{"compound": "C4 Hf4 O1 Zr1", "space_group": "R3m", "system": "-0.8% uniaxial strain along [1-100]", "method": "PBE", "density of states N(E) averaged over approximately E_F ± 0.2 eV [states/eV per atom]": 0.280, "strain energy [meV per atom]": 1.054, "uniaxial stress σ (positive in tension) [GPa]": -3.248}